DFT results

Task: estimate the DFT-HSE06 result for a Mg–Mg defect pair (Mg_Al–Mg_Al) in alpha-Al₂O₃ (charge +1, spin 3/2, about C1 symmetry, nucleus: Al with 6 O at 1.83 to 2.01 Å, 1.83 Å from the atom with the most spin, mean of 2 alike) (remark: the ground state is unsure).
Answer: e²qQ/h of ²⁷Al 3.40 MHz, asymmetry parameter of the electric-field-gradient (EFG) tensor 0.82, Voronoi spin population of the atom -0.009 electrons, PAW-sphere s spin population of the atom -0.003 electrons, l = 1 component of the spin population in the atom's PAW sphere -0.005 electrons and d-projected spin magnetization within the atom's PAW sphere -0.002 electrons

Task: estimate the PBEsol on HSE06 geometries result for a substitutional Mo impurity at the Al site (Mo_Al) in AlN (charge 0, spin 1/2, about Cs symmetry, nucleus: Al with 4 N at 1.88 to 1.89 Å, 3.13 Å from the atom with the most spin, mean of 2 alike) (remark: the ground state is unsure).
Answer: e²qQ/h of ²⁷Al -2.20 MHz and Voronoi spin population of the atom 0.007 electrons